Simulation summary

DFT-PBEsol predicts that rhombohedral NaLiTaNbO6 (R3, #146) has a V/N of 11 Å³/atom.
r2SCAN+D3(BJ) predicts that triclinic TiBrCl3 (P1, #1) has a V/N of 26 Å³/atom.
DFT-PBEsol gives a N substitutional on S in a sheet of WSSe (1 in every 12 substituted) an EA of 5.1 eV.
DFT-r2SCAN gives a (001)-oriented slab of ordered W0.5Mo0.5 (thickness ≈ 9 Å, indexed as {110} in the underlying cubic cell, Ta substituted for the outermost Mo) a density of states N(E) averaged over approximately EF ± 0.2 eV of 0.658 states/eV per atom.
MACE-MPA-0 (machine-learned potential) predicts that the (001) surface of Ba2ZnO3 (C2/c) (12.4 Å film) has a γ_surf of 0.7 J/m².
DFT-PBEsol predicts that a Mn substitutional on Ti (8-fold site) in monoclinic HfTi2NiSi4 (Pm, #6) (25% Mn substitution) has a density of states N(E) averaged over approximately EF ± 0.4 eV of 0.575 states/eV per atom, a degree of spin polarisation around EF of 2.09 %, a M_tot per cell of 1.574 μ_B and a largest local spin magnetic moment μ_spin of 1.881 μ_B.
DFT-PBEsol gives the (110) surface plane of tetragonal ordered PbS0.5Se0.5 (P4/mmm, #123) (slab thickness = 12.0 Å) an EA of 3.5 eV.
PBE0@PBE gives the (10-10) surface plane of trigonal Al2GaB3N3P3 (P31m, #157) (slab thickness = 9.6 Å) a calculated Eg^dir of 3.047 eV.